Calculated properties

Crystal & Symmetry & measured & Method & Result \\
\hline
LaMn$_3$AlN$_4$ & No. 84 & - & r2SCAN & density 5.79 g/cm³; energy above competing phases 56 meV/atom; cohesive energy 5.02 eV/atom; states at Fermi level 0.15 per eV per atom \\
CaAgCuCl$_4$ & No. 74 & - & r2SCAN & density 3.60 g/cm³; energy above competing phases 37 meV/atom; cohesive energy 3.50 eV/atom \\
InSn$_3$Sb & No. 160 & - & r2SCAN+rVV10 & density 5.65 g/cm³; energy above competing phases 13 meV/atom; cohesive energy 3.23 eV/atom; states at Fermi level 0.01 per eV per atom \\
Mg2Ga2O3 & Pm & - & r2SCAN & density 4.92 g/cm³; energy above competing phases 64 meV/atom; cohesive energy 4.67 eV/atom; states at Fermi level 0.06 per eV per atom \\
manganese(II) tungstate & No. 109 & MnWO4 (monoclinic, P2/c): density = 7.2 g/cm³ (298 K) & r2SCAN+U & density 7.17 g/cm³ \\
In$_3$O$_4$ & No. 2 & - & r2SCAN & density 7.08 g/cm³; energy above competing phases 72 meV/atom; cohesive energy 4.34 eV/atom; states at Fermi level 0.03 per eV per atom \\
Ca2NF & R-3m & - & r2SCAN & density 3.07 g/cm³; energy above competing phases -70 meV/atom; cohesive energy 4.72 eV/atom \\
NaCdBi & F-43m & - & vdW-DF-cx & density 6.41 g/cm³; energy above competing phases 63 meV/atom; states at Fermi level 0.02 per eV per atom \\
Na$_2$Si & No. 152 & - & r2SCAN & density 1.32 g/cm³; energy above competing phases 195 meV/atom; cohesive energy 2.13 eV/atom; states at Fermi level 0.33 per eV per atom \\
Mg$_2$FeGaMo$_2$O$_8$ & No. 51 & - & r2SCAN+U & density 5.21 g/cm³ \\
YIn$_3$N$_4$ & No. 166 & - & r2SCAN & density 7.67 g/cm³; energy above competing phases 236 meV/atom; cohesive energy 4.14 eV/atom \\
Sc$_2$SiSe$_5$ & No. 12 & - & r2SCAN+rVV10 & density 4.36 g/cm³; energy above competing phases 28 meV/atom; cohesive energy 4.74 eV/atom \\
Li$_5$CuO$_3$ & No. 66 & - & r2SCAN & density 3.07 g/cm³; energy above competing phases 27 meV/atom; cohesive energy 3.98 eV/atom \\
Hf$_2$GeN$_4$ & No. 148 & - & r2SCAN & density 8.03 g/cm³; energy above competing phases 133 meV/atom; cohesive energy 6.28 eV/atom \\
Ge2S4F & C2 & - & r2SCAN+rVV10 & density 3.04 g/cm³; energy above competing phases 34 meV/atom; cohesive energy 3.77 eV/atom \\
TaFeAs$_2$ & No. 62 & - & r2SCAN+rVV10 & density 9.92 g/cm³; cohesive energy 4.99 eV/atom; states at Fermi level 0.374 per eV per atom \\